DFT results

## AuGa₂Zr₂ in C2/m, #12
DFT-r2SCAN results
optical absorption per unit volume of a small spherical particle in water between 400 and 700 nm: 15 μm²/μm³
optical absorption per unit volume of a small spherical particle in water between 700 and 1350 nm: 5.7 μm²/μm³

## Ca4Mn2O7 in Cmce
DFT-HSE06 results
highest Mn on-site moment magnitude within atom-centered spheres: 3.08 μB

## KVSbI6 in P312
DFT-HSE06 results
calculated smallest direct gap: 2.77 eV
calculated Eg^SOC: 2.41 eV

## AuMnPdZn in I4̄m2, #119
DFT-r2SCAN results
n(Zn 3d) per atom summed over filled states: 10
mean energy of the filled zinc 3d states measured from the Fermi level: -7.71 eV

## LiAgH2F8 in P-1
r2SCAN+rVV10 results
zz component of the H electric-field-gradient tensor in its principal axis system: 4.06 ×10²¹ V/m²
asymmetry parameter of the electric field gradient at H: 0.02
magnitude of the H quadrupole coupling constant: 0.281 MHz
maximum hydrogen nuclear quadrupole resonance (NQR) frequency: 0.212 MHz

## YMnCo3B in P6/mmm
DFT-r2SCAN results
zz component of the Mn electric-field-gradient tensor in its principal axis system: -4.24 ×10²¹ V/m²
asymmetry parameter of the electric field gradient at Mn: 0.00
magnitude of the Mn quadrupole coupling constant: 33.8 MHz
maximum manganese nuclear quadrupole resonance (NQR) frequency: 10.2 MHz
zz component of the Co electric-field-gradient tensor in its principal axis system: 4.28 ×10²¹ V/m²
asymmetry parameter of the electric field gradient at Co: 0.05

## FeHf₂Pt in P4/mmm, #123
DFT-r2SCAN results
calculated Eg^SOC: 0.00 eV

## Fe₂NbSn in Fm3̄m, #225
DFT-r2SCAN results
L* value: 75
a* coordinate in CIELAB color space: 4
CIELAB b* (+ yellow, − blue): -5
colour coordinate C* (CIELAB): 7

## Rh₃Sc₂Zr in Cmmm, #65
DFT-r2SCAN results
bare plasma frequency ωpl: 5.04 eV
vF,rms: 4.91 ×10⁵ m/s
figure of merit ρ0λ: 10.4 ×10⁻¹⁶ Ω m²
min. plasma freq.: 4.47 eV
largest principal plasma frequency: 5.55 eV
figure of merit ρλ along the optimal transport axis: 8.93 ×10⁻¹⁶ Ω m²

## Ag₆F₁₂P in R3̄, #148
DFT-r2SCAN results
V/N: 15.3 Å³ per atom

## BCLa₂ in C2/m, #12
r2SCAN+rVV10 results
average partial charge on lanthanum by Bader partitioning: 1.13 e
average partial charge on boron by Bader partitioning: 0.00 e
average partial charge on carbon by Bader partitioning: -2.25 e

## I₅Np in P1̄, #2
r2SCAN+rVV10 results
average partial charge on neptunium by Bader partitioning: 1.86 e
average partial charge on iodine by Bader partitioning: -0.37 e

## RuTi₂Zn in P4/mmm, #123
DFT-r2SCAN results
zz component of the Ti electric-field-gradient tensor in its principal axis system: -3.16 ×10²¹ V/m²
asymmetry parameter of the electric field gradient at Ti: 0.98
magnitude of the Ti quadrupole coupling constant: 18.9 MHz
maximum titanium nuclear quadrupole resonance (NQR) frequency: 3.62 MHz
zz component of the Ru electric-field-gradient tensor in its principal axis system: 0.01 ×10²¹ V/m²
zz component of the Zn electric-field-gradient tensor in its principal axis system: 0.20 ×10²¹ V/m²

## C₆H₂O₂N₂Cl₂ in P1̄, #2
r2SCAN+rVV10 results
electron effective mass mn* (density of states): 3.1 m_0
effective density of states at the conduction band edge at 300 K: 1.3e+20 per cm³
energy separation between the two lowest conduction bands: 0.14 eV
effective mass (holes): 6.7 m_0
DOS effective mass m*_DOS (holes): 9.1 m_0
effective density of states at the valence band edge at 300 K: 6.9e+20 per cm³

## Ga₃Sc₄Sn in Imm2, #44
DFT-r2SCAN results
calculated band-gap energy: 0.00 eV

## Br₆KMgTm in P3̄1c, #163
DFT-HSE06 results
remark: 4f levels left out
calculated smallest direct gap: 5.76 eV

## Sr3Fe2PtO9 in P-3m1
r2SCAN+U results
G-modulus: 78.9 GPa
elastic modulus (E): 203 GPa
Poisson ratio (ν): 0.29
mass density: 6.60 g/cc
B: 158 GPa
elastic anisotropy index Aᵁ: 0.13

## KNa2 in P63/mmc
DFT-r2SCAN results
remark: metallic, and in good metals electrons carry most of the heat
κe (Wiedemann–Franz, 300 K): 72 W/(m K)
Pugh ratio (K/G): 2.59
speed of longitudinal sound waves: 3.00 km/s
transverse sound velocity: 1.52 km/s
mean sound speed: 1.70 km/s
TD: 138 K
minimum lattice contribution to the thermal conductivity: 0.25 W/(m K)

## AcK₂NpO₆ in P2₁/c, #14
DFT-r2SCAN results
energy separation between the two lowest conduction bands: 0.00 eV
effective mass (holes): 1.7 m_0
DOS effective mass m*_DOS (holes): 2.3 m_0
effective density of states at the valence band edge at 300 K: 8.8e+19 per cm³
E(VB) − E(VB−1): 0.00 eV

## Cm2Ta2O7Cl2 in C2/m
DFT-r2SCAN results
formation energy per atom: -3.21 eV per atom

## alpha-Ga4GeO8 in C2/m
DFT-r2SCAN results
n(Ga 4s) per atom summed over filled states: 0.5
occupied Ga 4s band center relative to the valence band maximum: -5.81 eV
n(Ga 4p) per atom summed over filled states: 0.7
occupied Ga 4p band center relative to the valence band maximum: -3.59 eV
n(Ge 4s) per atom summed over filled states: 0.6
occupied Ge 4s band center relative to the valence band maximum: -7.62 eV

## Ni₂Sc₅Si in I4/mcm, #140
DFT-r2SCAN results
mean Bader basin volume V_Bader of Sc: 12.9 Å^3
mean Bader basin volume V_Bader of Ni: 24.3 Å^3
mean Bader basin volume V_Bader of Si: 33.5 Å^3

## AgMnS₄Sn in Imma, #74
DFT-r2SCAN results
highest spin moment in any atom-centred sphere: 3.72 μB
mean spin splitting ⟨ΔEs⟩ of the filled bands (topmost 1 eV): 0.037 eV
mean spin splitting ⟨ΔEs⟩ of the empty bands (lowest 1 eV): 0.043 eV
energy change from the most favourable altermagnetic order to the most favourable competing order: 12 meV per magnetic atom

## LiPb₂Y in P4/mmm, #123
DFT-r2SCAN results
absorptive part of the interband relative permittivity at 0.5 eV: 90
absorptive part of the interband relative permittivity at 0.75 eV: 48
absorptive part of the interband relative permittivity at 1 eV: 31
absorptive part of the interband relative permittivity at 1.25 eV: 28
absorptive part of the interband relative permittivity at 1.5 eV: 20
absorptive part of the interband relative permittivity at 2 eV: 13

## Ag₂Si₂Sr in P4/nmm, #129
DFT-r2SCAN results
spectral reflectance R(λ) at 450 nm: 29 %
spectral reflectance R(λ) at 550 nm: 55 %
spectral reflectance R(λ) at 633 nm: 67 %
spectral reflectance R(λ) at 650 nm: 69 %

## CoRh6Ga in C2/m
DFT-r2SCAN results
net magnetic moment μ: 0.00 μB per atom

## NaLi2CuF6 in R3
DFT-r2SCAN results
site-resolved magnetic moment (Cu): 1.22 μB

## ScCo6P4 in P-6m2
DFT-r2SCAN results
V/N: 11.3 Å³ per atom

## C₄H₂₀MnN₂O₁₀S₂ in P1̄, #2
r2SCAN+U+rVV10 results
mean Mn spin magnetic moment including the spin polarization it induces: 5 μB

## CaF₈Na₂Np in I4̄m2, #119
r2SCAN+U results
formation energy per atom: -3.76 eV per atom

## ordered AuGaSe₁.₅S₀.₅ in C2, #5
DFT-r2SCAN results
E(VB) − E(VB−1): 0.15 eV

## KO₁₂P₄Tb in P2₁, #4
DFT-r2SCAN results
mean Bader basin volume V_Bader of K: 19.8 Å^3
mean Bader basin volume V_Bader of Tb: 13.4 Å^3
mean Bader basin volume V_Bader of P: 2.9 Å^3
mean Bader basin volume V_Bader of O: 16.0 Å^3